Formula; Space group; Method; Remark; Energy of mixing from Sn2SiGeO8 and Zr2SiGeO8 in the Pmmm structure [meV/atom]
orthorhombic ZrSnSiGeO8; Pmmm; PW91; doubtful: it includes the strain energy of another functional's geometry; 0.553